DFT results

## gas-phase reaction e + NiHBr → NiBr + H⁺ + 2e
ωB97M-V//ωB97X-D3(BJ) results
remark: not checked against measurements
0 K thermochemical threshold energy: 15.71 eV

## the gas-phase dissociative electron attachment e⁻ + Ni(CO)(PH3) → Ni(CO)⁻ + PH3
ωB97M-V//ωB97X-D3(BJ) results
remark: not checked against measurements
0 K thermochemical threshold energy: 1.04 eV

## gas-phase dissociative electron attachment e⁻ + AsH(NHMe)2 → As(NHMe)2⁻ + H
PBE0-D3(BJ)//ωB97X-D3(BJ) results
remark: not checked against measurements
0 K thermochemical threshold energy: 2.10 eV

## the gas-phase dissociative ionization e⁻ + Ta(NtBu)Br → Ta(NtBu) + Br⁺ + 2 e⁻
r2SCAN-D4//ωB97X-D3(BJ) results
remark: not checked against measurements; includes a large, rough spin-orbit shift; a ground state's spin is unsure
0 K thermochemical threshold energy: 16.01 eV

## gas-phase DEA reaction SbCl2Br + e⁻ → SbCl2⁻ + Br
ωB97M-V//ωB97X-D3(BJ) results
remark: not checked against measurements; a ground state's spin is unsure
0 K thermochemical threshold energy: 0.81 eV

## gas-phase electron-impact dissociative ionization In(SiH3) + e⁻ → In⁺ + SiH3 + 2e⁻
r2SCAN-D4//ωB97X-D3(BJ) results
remark: not checked against measurements
0 K thermochemical threshold energy: 7.83 eV

## gas-phase dissociative ionization e⁻ + IrCp(CNMe) → IrCp + CNMe⁺ + 2 e⁻, CNMe: methyl isocyanide
r2SCAN-D4//ωB97X-D3(BJ) results
remark: not checked against measurements; a ground state's spin is unsure
0 K thermochemical threshold energy: 14.30 eV

## dissociative ionization of gaseous Al(NCO)2 by electron impact to give Al(NCO) + NCO⁺ + 2 e⁻
CCSD(T)//ωB97X-D3(BJ) results
remark: not checked against measurements
0 K thermochemical threshold energy: 14.88 eV